DFT results

## amorphous InGaZnO4 (cooled at 270 K/ps), O atom (neighbours Zn at 2.01 Å (which has 3 O), Ga at 2.02 Å (4 O), Zn at 2.08 Å (4 O), In at 2.19 Å (5 O); 2.51 Å from the defect) at an O vacancy holding one H (charge +1; as H on metal; the missing O was bonded to 1 In, 1 Ga and 1 Zn; nearest metals Ga at 1.8 Å, Zn at 1.9 Å, In at 2.2 Å, Zn at 3.2 Å and Ga at 3.2 Å)
LAK on r²SCAN geometries results
remark: such values missed their lab check; a learned potential made the glass
quadrupole coupling C_Q of ¹⁷O: 5.34 MHz
field-gradient asymmetry η: 0.28